Crystal, Space group, Method, Electron density-of-states effective mass [m₀], Conduction band effective density of states N_c at room temperature [per cm³], Energy difference between the first and second conduction bands [eV], Hole effective mass m_p* [m₀], m_h* (DOS) [m₀], Hole effective density of states (Nv) at room temperature [per cm³]
C10H24ClGaN2O2, P-1, r²SCAN+rVV10, 1.8, 6.1e+19, 0.07, 6.3, 8.6, 6.3e+20